1. bare (-111) surface of monoclinic HfO2, Br atom (bonded to Hf of the surface) of reacted HBr (split into Br (on Hf) and H (on O)), θ = 0.76 nm⁻²: r²SCAN+rVV10 (remark: other products may be lower) bond length Br-Hf (to the surface) 2.72 Å, height above the adsorbate-free surface's top heavy atom 1.2 Å